Simulation summary

HSE06 on r2SCAN geometries gives P63mc 4H-SiC with 6.25% S occupancy of the C sublattice (3.0×10²¹ cm⁻³) (periodic neutral impurity centers of 3m symmetry, hexagonal site with a first shell of 4 Si, pristine r2SCAN lattice vectors, non-SOC calculation) (remark: not checked against measurements; the structure may be peculiar to so small a cell; another form is close in energy, and other methods may prefer it) a change in VBM energy due to doping, with the host atom cores as reference of -0.090 eV, a fraction of spectral weight preserved at the valence band edge of 95 % and a S contribution to the valence band maximum of 14 %.
HSE06 at r2SCAN's lattice predicts that a nearest-neighbor N_{O}–Zn_{Ga} pair in monoclinic Ga2O3 (charge +2, at a 4-fold site of Ga and a 3-fold site of O, C1 symmetry, local vibrational mode: the only one, mainly a stretch of O-N) (remark: its lab check passed, but had no case like this) has a harmonic vibrational frequency of 1438 cm⁻¹.